Calculated properties

Calculations on Ag2Ga2S3Te [C2] (+1.5% biaxial strain in the (010) plane) with PET-OMat-S (machine-learned potential) yield a strain energy of 1.999 meV/atom and an average in-plane normal stress (+ tensile, − compressive) of 0.862 GPa. Calculations on SiSn [P-6m2] (+1.6% biaxial strain in the (0001) plane, other dimensions held) with LDA yield a strain energy of 6.185 meV/atom and an average in-plane normal stress (+ tensile, − compressive) of 2.385 GPa. With MACE-MPA-0 (machine-learned potential), we obtain for AgCuZnGeTe4 [I-4] (+1.5% equibiaxial strain in (001), other strain components zero) a strain energy of 3.467 meV/atom and an average in-plane normal stress (+ tensile, − compressive) of 1.196 GPa. Calculations on hcp Au (uniaxially strained by +1% along [11-20], zero transverse strain) with SevenNet-0 (machine-learned potential) yield a strain energy of 0.811 meV/atom and a uniaxial stress σ (positive in tension) of 1.404 GPa. Calculations on Ba2SrO3 [Immm] (uniaxially strained by +3% along [010], zero transverse strain) with SevenNet-0 (machine-learned potential) yield a strain energy of 5.760 meV/atom and a uniaxial stress σ (positive in tension) of 2.829 GPa. With r²SCAN, we obtain for Al3P2Sb [I-4m2] (biaxial ε∥ = +1%, (001) plane) a strain energy of 1.697 meV/atom and an average in-plane normal stress (+ tensile, − compressive) of 1.160 GPa. Calculations on LuScTe2BrCl [Pmm2] (+3% equibiaxial strain in (001), other strain components zero) with r2SCAN+D3(BJ) yield a strain energy of 16.76 meV/atom and an average in-plane normal stress (+ tensile, − compressive) of 2.694 GPa. With PBEsol, we obtain for In4PAsSb2 [Pmm2] (+1% equibiaxial strain in (001), other strain components zero) a strain energy of 2.091 meV/atom and an average in-plane normal stress (+ tensile, − compressive) of 1.073 GPa. With PET-MAD-S 1.6 (machine-learned potential), we obtain for ordered AlP0.25As0.75 [Pmm2] (uniaxially strained by -4.5% along [001], zero transverse strain) a strain energy of 15.59 meV/atom and a uniaxial stress σ (positive in tension) of -5.049 GPa. With rVV10, we obtain for SnGe3SeTe3 [Pm] (biaxial ε∥ = -0.5%, (001) plane) a strain energy of 0.315 meV/atom and an average in-plane normal stress (+ tensile, − compressive) of -0.341 GPa. Calculations on zinc-blende Si0.5Ge0.5 [F-43m] (biaxial ε∥ = -1.2%, (110) plane) with GFN1-xTB (tight binding) yield a strain energy of 3.096 meV/atom and an average in-plane normal stress (+ tensile, − compressive) of -1.823 GPa. Calculations on BaAg2Br8 [I422] (uniaxially strained by +2% along [110], zero transverse strain) with PBEsol yield a strain energy of 1.163 meV/atom and a uniaxial stress σ (positive in tension) of 0.573 GPa. Calculations on Rb3TlCl4 [I4/mmm] (biaxial ε∥ = +3%, (100) plane) with r²SCAN yield a strain energy of 8.077 meV/atom and an average in-plane normal stress (+ tensile, − compressive) of 1.114 GPa. With PET-OMat-S (machine-learned potential), we obtain for Ga2AlPSb2 [P3m1] (+0.75% uniaxial strain along [1-100]) a strain energy of 0.387 meV/atom and a uniaxial stress σ (positive in tension) of 0.595 GPa. With SevenNet-l3i5+D3(BJ) (machine-learned potential), we obtain for In2Ga4PAs5 [Pmm2] (uniaxially strained by -3.6% along [001], zero transverse strain) a strain energy of 8.721 meV/atom and a uniaxial stress σ (positive in tension) of -3.219 GPa. With rVV10, we obtain for S [P3221] (uniaxially strained by +1.5% along [0001], zero transverse strain) (remark: doubtful: it relaxed to a cell whose proportions differ from the given one's by over 8%) a strain energy of 2.005 meV/atom and a uniaxial stress σ (positive in tension) of 1.855 GPa. Calculations on InGeSbSe4 [R3m] (+4.5% shear, axes [11-20] and [0001]) with rVV10 yield a strain energy of 2.587 meV/atom and a stress in shear of 0.694 GPa. Calculations on Pd4Au [Immm] (+1.5% biaxial strain in the (010) plane) with EAM (force field) yield a strain energy of 2.272 meV/atom and an average in-plane normal stress (+ tensile, − compressive) of 1.510 GPa. With PET-MAD-S 1.6 (machine-learned potential), we obtain for sphalerite ZnSe (under uniaxial strain of +1.5% in the [111] direction) a strain energy of 1.360 meV/atom and a uniaxial stress σ (positive in tension) of 1.379 GPa. Calculations on wurtzite ZnS [P63mc] (biaxial ε∥ = +2%, (10-10) plane) with r²SCAN yield a strain energy of 6.680 meV/atom and an average in-plane normal stress (+ tensile, − compressive) of 2.817 GPa. Calculations on LiTiRhPb [F-43m] (under uniaxial strain of +0.5% in the [001] direction) with r²SCAN yield a strain energy of 0.103 meV/atom and a uniaxial stress σ (positive in tension) of 0.412 GPa. With r2SCAN+D3(BJ), we obtain for Ga2AlP2As [P3m1] (biaxial ε∥ = +2.4%, (0001) plane) a strain energy of 14.12 meV/atom and an average in-plane normal stress (+ tensile, − compressive) of 4.335 GPa. Calculations on CuAlTe2 [I-42d] (-2.4% biaxial strain in the (001) plane) with PET-OMat-S (machine-learned potential) yield a strain energy of 6.184 meV/atom and an average in-plane normal stress (+ tensile, − compressive) of -1.522 GPa. With r²SCAN, we obtain for Mg3Zn2Se2Te3 [R3m] (biaxial ε∥ = +3%, (10-10) plane) a strain energy of 12.33 meV/atom and an average in-plane normal stress (+ tensile, − compressive) of 2.236 GPa. With rVV10, we obtain for SnPb2O4 [P1] (biaxial ε∥ = +3%, (001) plane) a strain energy of 8.485 meV/atom and an average in-plane normal stress (+ tensile, − compressive) of 2.469 GPa. With MS-B86bl, we obtain for Lu2BiSbO6 [R3] (biaxial ε∥ = +0.5%, (0001) plane) (remark: doubtful) a strain energy of 0.418 meV/atom and an average in-plane normal stress (+ tensile, − compressive) of 0.984 GPa. With WC, we obtain for ordered Mg0.5Zn0.5O [Cmmm] (biaxial ε∥ = -0.5%, (001) plane) a strain energy of 0.229 meV/atom and an average in-plane normal stress (+ tensile, − compressive) of -0.574 GPa. With MEAM (force field), we obtain for Mn [R-3m] (biaxial ε∥ = +2%, (0001) plane) a strain energy of 6.400 meV/atom and an average in-plane normal stress (+ tensile, − compressive) of 3.916 GPa. With MACE-MPA-0 (machine-learned potential), we obtain for CaAg3Ga2 [Cmmm] (biaxial ε∥ = -1%, (001) plane) a strain energy of 1.340 meV/atom and an average in-plane normal stress (+ tensile, − compressive) of -1.081 GPa. Calculations on Si [C2/m] (+1.5% biaxial strain in the (001) plane) with r²SCAN yield a strain energy of 4.950 meV/atom and an average in-plane normal stress (+ tensile, − compressive) of 2.490 GPa. With GAM, we obtain for La3Tl3S3TeSe2 [Cm] (+5.4% shear strain between [100] and [010]) a strain energy of 6.099 meV/atom and a stress in shear of 1.052 GPa. Calculations on beta-cristobalite SiO2 [I-42d] (biaxial ε∥ = +3%, (100) plane) with PET-MAD-S 1.6+D3(BJ) (machine-learned potential) yield a strain energy of 9.801 meV/atom and an average in-plane normal stress (+ tensile, − compressive) of 3.279 GPa.